Calculated properties

DD-PBE0 on HSE06 geometries predicts that La on Zr's site next to N on O's site in monoclinic ZrO2 in P21/c (charge +3, spin 1/2, on the O site with 3 Zr at a mean 2.09 Å, about C1 symmetry, nucleus: Zr with 7 O at 2.02 to 2.30 Å and 1 N at 2.58 Å, 2.58 Å from the atom with the most spin) (remark: the isotropic part lacks core polarization) has a b(⁹¹Zr) (axial hf coupling, A∥ = a + 2b) of -1.37 MHz.

DD-PBE0 on HSE06 geometries predicts that the (C(O) + Y(Zr)) complex in hafnium zirconate (HfZrO4) in Pc (polar orthorhombic phase, Hf and Zr in alternate (001) planes, charge 0, spin 1/2, on the O site with 2 Hf and 1 Zr at a mean 2.11 Å, about C1 symmetry, nucleus: Zr with 7 O at 2.00 to 2.27 Å and 1 C at 2.73 Å, 2.73 Å from the atom with the most spin) (remark: this charge is never the stable one; the isotropic part lacks core polarization) has a b(⁹¹Zr) (axial hf coupling, A∥ = a + 2b) of -1.03 MHz.

PBEsol on HSE06 geometries predicts that the (Al(Si) + V(O)) complex in zircon (ZrSiO4) (charge 0, spin 1/2, about Cs symmetry, nucleus: Zr with 7 O at 2.07 to 2.25 Å, 3.69 Å from the atom with the most spin) (remark: the isotropic part lacks core polarization) has a b(⁹¹Zr) (axial hf coupling, A∥ = a + 2b) of -10.1 MHz.

DD-PBE0 on HSE06 geometries predicts that N on O's site next to Zr on Al's site in alpha-Al2O3 in R-3c (charge -1, spin 1/2, about C1 symmetry, nucleus: Zr with 1 N at 2.06 Å and 5 O at 2.07 to 2.22 Å, part of the defect and with the most spin) (remark: hardly checked against measurements for such a metal; the orbital term is left out, and may be large; the isotropic part lacks core polarization) has a b(⁹¹Zr) (axial hf coupling, A∥ = a + 2b) of 26.2 MHz.